* CdNa2STe (space group #156), Zn-on-Cd substitution, 1-in-9 replacement: PBEsol+D3(BJ) (remark: doubtful: it includes the strain energy of another functional's geometry) substitution energy 0.1 eV